Q: What does r2SCAN+rVV10 give for a surface Cu atom (bonded to 9 Cu, and to Cl of the adsorbate; 0.1 Å above the adsorbate-free surface's top heavy atom) beside intact adsorbed HfCp2Cl2 on bare Cu(111) (coverage 1.14 per nm²)?
A: The shortest bond length Cu-Cu is 2.53 Å, the longest bond length Cu-Cu is 2.56 Å and the bond length Cu-Cl (to the adsorbate) is 2.49 Å.